Computed values

According to PBE, V_Te (q = 0) (site 3 of 5) in GST (Ge₂Sb₂Te₅) (Cm) (36-atom simulation cell) has a theoretical highest occupied to lowest unoccupied eigenvalue gap of 0.000 eV.
According to PBE, V_In (q = 0) (next to 2 N and 2 P) in In₃NPAs (Imm2) (30-atom simulation cell) has a theoretical highest occupied to lowest unoccupied eigenvalue gap of 0.000 eV.
According to revPBE, Pbᵢ (q = 0) in PbGeSi₁₄ (P-42m) (32-atom simulation cell) has a theoretical highest occupied to lowest unoccupied eigenvalue gap of 0.000 eV.
According to HSEsol, V_Pd (q = 0) in hafnium palladium silicide HfPdSi (Pnma) (24-atom simulation cell) has a theoretical highest occupied to lowest unoccupied eigenvalue gap of 0.000 eV.
At the PBEsol level, O substituting for F (2-fold site) in Y4As3F3 (P2/m) (8.33% O) shows a theoretical highest occupied to lowest unoccupied eigenvalue gap of 0.000 eV.
According to PBEsol, InAl3AsSb3 (R3m) has a theoretical highest occupied to lowest unoccupied eigenvalue gap of 0.000 eV.
At the HSE06@PBE level, Ru substituting for Nb in K2TaNbO6 (P4/mmm) (1 in 4) shows a theoretical highest occupied to lowest unoccupied eigenvalue gap of 1.967 eV, a net magnetic moment of the simulation cell (spin only) of 3 Bohr magnetons and a largest on-site spin moment of 1.772 Bohr magnetons.
According to LDA, Bi_Sn (site 1 of 2) in tin nitride (Sn₃N₄) (P31c) (substituted fraction x = 1/12) has a theoretical highest occupied to lowest unoccupied eigenvalue gap of 0.000 eV.
According to LDA (VWN), antifluorite magnesium germanide (Fm-3m) has a theoretical highest occupied to lowest unoccupied eigenvalue gap of 0.147 eV.
At the HSE06 level, a neutral N vacancy (site 3 of 6) in In2Ga3AlN6 (P3m1) (48-atom cell) shows a theoretical highest occupied to lowest unoccupied eigenvalue gap of 0.000 eV.
At the HSE06 level, V_Al (q = 0) in indium gallium aluminum nitride In₂GaAlN₄ (Pm) (32-atom simulation cell) shows a theoretical highest occupied to lowest unoccupied eigenvalue gap of 0.528 eV, a net magnetic moment of the simulation cell (spin only) of 3 Bohr magnetons and a largest on-site spin moment of 0.557 Bohr magnetons.
According to PBE, Zn_In (site 5 of 5) in indium gallium arsenide In₅GaAs₆ (Pm) (substituted fraction x = 1/10) has a theoretical highest occupied to lowest unoccupied eigenvalue gap of 0.000 eV.
According to r2SCAN, V_Si (q = 0) (site 3 of 7) in ordered Ge₀.₁₂₅Si₀.₈₇₅ (P1) (32-atom simulation cell) has a theoretical highest occupied to lowest unoccupied eigenvalue gap of 0.000 eV.
According to r2SCAN, Hg4S3Te (P-4m2) has a theoretical highest occupied to lowest unoccupied eigenvalue gap of 0.000 eV.
According to MS2, As_Se (site 2 of 3) in SnZrSSe₃ (P3m1) (-1% biaxial strain in the (0001) plane, 1/12 doping) has a theoretical highest occupied to lowest unoccupied eigenvalue gap of 0.000 eV.
At the PBEsol level, B_Si (next to 1 Ge and 3 Sn) in ordered Si₀.₅Ge₀.₂₅Sn₀.₂₅ (R3m) (substituted fraction x = 1/14) shows a theoretical highest occupied to lowest unoccupied eigenvalue gap of 0.000 eV.
According to PBEsol, Sb_Hf in a sheet of ordered Hf₀.₅Ti₀.₅Se₂ (substituted fraction x = 1/6) has a theoretical highest occupied to lowest unoccupied eigenvalue gap of 0.000 eV.
According to LDA, P_S in 2H-tin disulfide (P-3m1) (25% P-doped, under -1.6% (0001) epitaxial strain) (remark: doubtful: it relaxed to a cell whose proportions differ from the given one's by over 8%) has a theoretical highest occupied to lowest unoccupied eigenvalue gap of 0.000 eV.
According to PBE, a neutral Te vacancy (site 3 of 4) in GeSc4Te7 (P-3m1) (36-atom cell) (remark: doubtful: the moment doesn't fit the electron count, so bands are partly filled on this k-mesh) has a theoretical highest occupied to lowest unoccupied eigenvalue gap of 0.000 eV.
According to PBEsol, InGa3Sb4 (P-4m2) has a theoretical highest occupied to lowest unoccupied eigenvalue gap of 0.000 eV.
According to HSE06, O substituting for F in Na3PaF8 (I4/mmm) (12.5% O) has a theoretical highest occupied to lowest unoccupied eigenvalue gap of 3.155 eV, a net magnetic moment of the simulation cell (spin only) of 1 Bohr magnetons and a largest on-site spin moment of 0.735 Bohr magnetons.
According to PW91, chalcopyrite AgInSe2 (I-42d) has a theoretical highest occupied to lowest unoccupied eigenvalue gap of 0.019 eV.
At the rVV10 level, Al_Zn (site 2 of 2) in magnesium mercury zinc oxide MgHg₃Zn₂O₆ (P3m1) (substituted fraction x = 1/6) shows a theoretical highest occupied to lowest unoccupied eigenvalue gap of 0.000 eV.
According to PBEsol, As_S in tetragonal palladium sulfide (substituted fraction x = 1/16) (remark: doubtful: the moment doesn't fit the electron count, so bands are partly filled on this k-mesh) has a theoretical highest occupied to lowest unoccupied eigenvalue gap of 0.000 eV.
At the PBE level, Ti_Hf (q = 0) in a sheet of ordered Hf₀.₇₅Ti₀.₂₅Se₂ (36-atom simulation cell) shows a theoretical highest occupied to lowest unoccupied eigenvalue gap of 0.162 eV and a theoretical largest gap near EF of 0.210 eV.
At the PBE+rVV10L level, V_W (q = 0) (next to 6 S) in ordered WS₁.₅Se₀.₅ (P3m1) ((0001)-oriented, in-plane biaxial strain of +1%, supercell size 24 atoms) (remark: doubtful: the moment doesn't fit the electron count, so bands are partly filled on this k-mesh) shows a theoretical highest occupied to lowest unoccupied eigenvalue gap of 0.000 eV.
At the PBE level, Cd6S3SeTe2 (P3m1) shows a theoretical highest occupied to lowest unoccupied eigenvalue gap of 0.034 eV.
According to r2SCAN, Te_Sb in potassium cadmium antimonide KCdSb (P4/nmm) (substituted fraction x = 1/8) has a theoretical highest occupied to lowest unoccupied eigenvalue gap of 0.000 eV.
At the HSE06 level, V_Ge (q = 0) (site 2 of 7) in SnGe₇Si₄ (P3m1) (36-atom simulation cell) (remark: doubtful: the moment doesn't fit the electron count, so bands are partly filled on this k-mesh) shows a theoretical highest occupied to lowest unoccupied eigenvalue gap of 0.000 eV, a net magnetic moment of the simulation cell (spin only) of 0.999 Bohr magnetons and a largest on-site spin moment of 0.141 Bohr magnetons.
According to HSE06@PBE, V_Ge (q = 0) (site 1 of 3) in SiGe₃N₄O₂ (P1) (30-atom simulation cell) has a theoretical highest occupied to lowest unoccupied eigenvalue gap of 1.767 eV, a net magnetic moment of the simulation cell (spin only) of 4 Bohr magnetons and a largest on-site spin moment of 0.388 Bohr magnetons.
According to HSE06, Al_Ge in a sheet of germanium selenide (GeSe) (with 25% aluminum) (remark: doubtful: the step to a band edge, which was taken from another method's bands, may not hold here) has a theoretical highest occupied to lowest unoccupied eigenvalue gap of 0.000 eV.
According to PBEsol, Al substituting for Hg in Hg2ZnTe3 (C2) (1 in 8) has a theoretical highest occupied to lowest unoccupied eigenvalue gap of 0.000 eV and a theoretical largest gap near EF of 0.213 eV.